Calculated properties

CeAl4 in Imma was studied in r²SCAN, where its net magnetic moment μ equals 0.00 μB per atom.
Pt7Ti6Ge5Sb2 in P1 was studied in r²SCAN, where its net magnetic moment μ equals 0.00 μB per atom.
Within r²SCAN, the aluminum vanadium nitride Al35VN36 in P3m1 (remark: the magnetic order is undecided) is found to have a net magnetic moment μ of 0.03 μB per atom.
the platinum lead antimonide Pt3PbSb2 in Cmcm was studied in r²SCAN, where its net magnetic moment μ equals 0.00 μB per atom.
Within r²SCAN, the thorium zirconium oxide Th2ZrO6 in C2/c is found to have a net magnetic moment μ of 0.00 μB per atom.
Within r2SCAN0, Ca2Sr4Ba2CsH5S6 in I4/mmm is found to have a net magnetic moment μ of 0.00 μB per atom.
the holmium scandium sulfide Ho3ScS6 in Ia-3 was studied in r²SCAN (remark: 4f moments left out), where its net magnetic moment μ equals 0.00 μB per atom.
Hg2K12AsTe5 in R-3m was studied in r2SCAN+rVV10, where its net magnetic moment μ equals 0.00 μB per atom.
Mg2Sr3As2Se2 in R-3m was studied in r2SCAN+rVV10, where its net magnetic moment μ equals 0.00 μB per atom.
CrAlNiGeO6 in R3 was studied in r2SCAN+U, where its net magnetic moment μ equals 0.10 μB per atom.
Pt2PbBi intermetallic in P-6m2 was studied in r2SCAN+rVV10, where its net magnetic moment μ equals 0.00 μB per atom.
Within LDA, graphitic ZnO is found to have a net magnetic moment μ of 0.00 μB per atom. In experiments on ZnO (P63mc), the saturation moment per atom is 0.0045 μB (298 K, defect-induced, 480 nm sputtered oxygen-tuned film; thicker films diamagnetic, SQUID magnetometry).
Within LDA, Ni5SiBi in Cmcm is found to have a net magnetic moment μ of 0.00 μB per atom.
Within r²SCAN, Yb2CrO6 in C2/c (remark: the magnetic order is undecided) is found to have a net magnetic moment μ of 0.22 μB per atom.
Ba3GeO5 in P4/ncc was studied in HSE, where its net magnetic moment μ equals 0.00 μB per atom.
Within r²SCAN, the tantalum tungsten silicide TaW5Si2 in Pmma is found to have a net magnetic moment μ of 0.00 μB per atom.